polar orthorhombic (Pca21) HfO2 with N on 1.56% of the anion sites and F on 1.56% of the anion sites, Hf₃₂O₆₂NF supercell, zero stress; HSE06 (remark: not checked against measurements); Hill bulk modulus: 222 GPa; Hill shear modulus: 118 GPa
gas-phase reaction RhHI2 → RhI + HI; CCSD(T)//PBE0-D3(BJ) (remark: not checked against measurements; the saddle lies below the separated products; a ground state's spin is unsure; the products need a change of spin); activation enthalpy at 298 K (one step): 150.6 kJ/mol
bare Cu(111) slab, Si atom (bonded to 3 C and Cl) of intact adsorbed SiMe3Cl, coverage = 1.14/nm2; r2SCAN ΔSCF on r2SCAN+rVV10 geometries (remark: its lab check passed, but had no case like this; the hole is probably overscreened in this small cell); core-level Si 2p3/2 binding energy (from the Fermi level, calibrated to one measured line): 101.48 eV
gaseous AuMe(NH3); PBE0-D3(BJ); dipole moment: 5.61 D; HOMO energy: -6.26 eV; calculated HOMO-LUMO gap: 5.38 eV; zero-point energy: 195.6 kJ/mol; standard entropy at 298 K: 316 J/(mol K); harmonic wavenumber of the strongest infrared band: 1192 cm-1
gaseous HfF(NH3)⁺, singlet, cation of: amminefluorohafnium; PBE0-D3(BJ)//ωB97X-D3(BJ); electronic energy of the triplet relative to the singlet: 0.15 eV
α-cristobalite SiO₂(101) surface with 4.9 single silanol groups per nm², O atom (in C4H11O3Si; bonded to C and Si) of the adsorbed product of the step O-Si(OEt)3* + H2O → O-Si(OH)(OEt)2* + EtOH (earlier: Si(OEt)4 binds at O-H and loses OEt as EtOH), coverage = 0.61/nm2; r2SCAN ΔSCF on r2SCAN+rVV10 geometries (remark: its lab check passed, but had no case like this; the product may have lower forms); core-level O 1s binding energy (from the vacuum level of the adsorbate-free surface, calibrated to one measured line): 537.93 eV; core-level O 1s binding-energy shift (relative to the substrate's own line): -0.04 eV; initial-state part of the O 1s shift (relative to the substrate's own line): -0.19 eV; final-state (screening) part of the O 1s shift (relative to the substrate's own line): 0.15 eV
gas-phase EI fragmentation pathway HfCl(NH₂)₂ + e⁻ → [HfCl(NH₂)]⁺ + NH₂ + 2e⁻; CCSD(T)//ωB97X-D3(BJ) (remark: not checked against measurements); thermochemical threshold energy at 0 K: 11.38 eV
amorphous InGaZnO4 with 6.9 OH per nm², reaction O-Ta(NtBu)(NEt2)2* + H2O → O-Ta(NtBu)(NEt2)(OH)* + HNEt2 (co-reactant's ligand exchange; following O-H* + Ta(NtBu)(NEt2)3 → O-Ta(NtBu)(NEt2)2* + HNEt2; the grafted Ta is bonded to two O of the surface), 1.16 nm² cell; RPBE//r2SCAN+rVV10 (remark: r2SCAN+rVV10 missed its lab check on barriers; a higher saddle may lie on the way; one patch of a glass that a learned potential made; the reference surface relaxed to a lower form); activation barrier (from the adsorbed state): 0.75 eV; transition-state energy (relative to the separated reactants): 0.45 eV; reverse barrier (from the adsorbed products): 0.69 eV
CH₃CHCH(ads) → CH₃CCH(ads) + H(ads) on Al-terminated Al₃Ti(110); rev-vdW-DF2 (remark: this method missed its lab check); activation barrier from the adsorbed reactant: 0.59 eV
m-phase HfO₂(001) on an amorphous SiO₂ layer, O atom (bonded to 1 Si at 1.69 Å and 2 Hf at 2.06 to 2.15 Å; 1.9 Å from the defect's centre; 0.2 Å into the monoclinic HfO2 from the interface) at an O vacancy (charge 0; 0.2 Å into the monoclinic HfO2 from the interface) in a stack; HSE06 (remark: one small model of the interface); intrinsic-atomic-orbital (IAO) charge of O (ground state): -0.82 e
SiO₂/GaN (polar faces), Ga atom (bonded to 3 N at 2.02 to 2.06 Å and 1 Si at 2.62 Å; 1.6 Å from the defect's centre; 0.3 Å into the GaN from the interface at the Ga face (0001) of GaN) at an O vacancy (charge 0; 1.2 Å into the amorphous SiO2 from the interface at the Ga face (0001) of GaN) in a stack; HSE06 ΔSCF (remark: atoms' shifts narrowly missed their lab check; one small model of the interface); core-level Ga 2p binding-energy shift (relative to the same atom without the defect): -0.16 eV
Ge-I, substitutional indium, in the q = -1 charge state; r2SCAN + T-matrix (remark: not checked against measurements); resonant phonon-scattering frequency: 1.8 THz
the reaction MoCl5* → MoCl4* + Cl* on Mo/N-terminated β-Mo2N(001); harmonic transition-state theory on rev-vdW-DF2 (remark: this method missed its lab check on barriers; it probably has a faster way to split); log10 of the forward rate constant in s⁻¹ (200 °C): 9.5; log10 of the forward rate constant in s⁻¹ (300 °C): 10.1; log10 of the forward rate constant in s⁻¹ (400 °C): 10.5; log10 of the backward rate constant in s⁻¹ (300 °C, per site at unit coverages): 1.4; log10 of the reaction probability per collision from the gas (300 °C): 0.0
hydroxylated MgO(111), with 13.1 bridging OH per nm², band of the O-H stretch of OH bonded to three Mg (12 modes per cell), 0.9 nm² per periodic cell; rev-vdW-DF2 (remark: not checked against measurements); infrared intensity (per cell, field normal to the surface): 18 km/mol
Ru(0001) (clean surface), reaction CoCp(CO)2 → Co(C5H5)(CO)* + CO* (CoCp(CO)2 = dicarbonyl(cyclopentadienyl)cobalt) at a full inhibitor layer of (dimethylamino)trimethylsilane (bound by SiMe3(NMe2) → SiC5H14N* + ½ H2; 1.9 per nm²), less one molecule per cell,, in-plane cell area 1.57 nm²; r2SCAN+rVV10 (remark: not checked against measurements); transition-state energy (relative to the separated reactants): -3.21 eV; reaction energy (from the separated reactants to the adsorbed products): -3.56 eV
diamond(111), with one H on each top C atom, reaction C-H* + MoO2Cl2 → C-MoO2Cl* + HCl (ligand exchange on a hydrogen-ended surface), in-plane supercell area 0.88 nm²; r2SCAN+rVV10 (remark: not checked against measurements); activation barrier (from the adsorbed state): 3.64 eV; transition-state energy (relative to the separated reactants): 3.23 eV; reverse barrier (from the adsorbed products): 1.90 eV; overall barrier (largest rise from any state to a later one, desorption included): 3.64 eV
diamond cubic Si (Fd-3m), interstitial Nb, charge +1, spin 1, about C3v symmetry, nucleus: Si with 4 Si at 2.35 to 2.36 Å, 5.95 Å from the atom with the most spin, mean of 6 alike; PBEsol on HSE06 geometries (remark: sensitive to the k-mesh); net spin on the atom (in its Voronoi cell): 0.012 electrons
H-passivated Si(001)-(2×1) with one Sn atom immediately below the reaction site, reaction H* + H* → H2(g) (recombinative desorption) at the two atoms of one dimer (Si-H and Si-H), in-plane supercell area 2.36 nm²; transition-state theory on r2SCAN+rVV10 (remark: this method missed its lab check on barriers); log10 of the rate constant of crossing the barrier in s⁻¹ (400 °C): -5.6; log10 of the rate constant of crossing the barrier in s⁻¹ (600 °C): -1.2; log10 of the rate constant of crossing the barrier in s⁻¹ (800 °C): 1.5; log10 of the rate constant of crossing the barrier in s⁻¹ (1000 °C): 3.4
Pca2₁ Hf₀.₅Zr₀.₅O₂ with 3.12% Ti on the cation sites, unstressed, one Zr₁₆Hf₁₅TiO₆₄ SQS, uniform polarization inversion, polar → tetragonal → reversed polar; r2SCAN+rVV10; volume per cation site (at the transition state): 33.49 Å³; calculated band gap (at the transition state): 3.71 eV
O-vacancy defect in a-In-Ga-Zn-O of metal composition In:Ga:Zn = 1:3:2 (atomic), mean across sites; HSE06 (relaxed in HSE06) (remark: a learned potential made the glass; not checked against measurements; in r2SCAN it would probably ionise first at most sites; a larger cell would probably lower r2SCAN's barrier at some sites); lowest single-hop barrier (charge 0, the vacancy moves): 1.32 eV
bare Mo(110) slab, C atom (in C2H6Si; bonded to 3 H and Si, and to Mo of the surface) of the adsorbed product of the step SiMe3* → SiMe2* + Me* (earlier: SiMe3(NMe2) dissociates at its bond to NMe2), coverage = 0.89/nm2; RPBE ΔSCF on r2SCAN+rVV10 geometries (remark: its lab check passed, but had no case like this; the product may have lower forms); core-level C 1s binding energy (from the Fermi level, calibrated to one measured line): 283.99 eV
Ga_Al in RuAl(100) (Al termination, depth 2.8 Å); r2SCAN+rVV10 on rescaled rev-vdW-DF2 geometries (remark: the same calculation in rev-vdW-DF2 missed its lab check on pure metals); substitution energy (Ga taken from gaseous GaH3 minus 3/2 H2, Al returned to solid Al): -0.83 eV; segregation energy (from the like site 5.8 Å deep, negative if this site is favored): -0.01 eV
reaction of adsorbed WCl₆ with adsorbed Si to form adsorbed WCl₅ and adsorbed SiCl on the Si-terminated (112) surface of WSi₂ in the tetragonal structure; optB88-vdW//rev-vdW-DF2 (remark: the same calculation in rev-vdW-DF2 missed its lab check); activation barrier from the separately adsorbed reactants: 0.70 eV
the gas-phase dissociation GeBrI → GeI + Br; B2GP-PLYP-D3(BJ)//ωB97X-D3(BJ) (remark: not checked against measurements); bond dissociation energy at 0 K: 3.36 eV